With PET-OMAD-S (machine-learned potential), we obtain for V2Sn (space group I4/mmm) a K_0 of 151 GPa.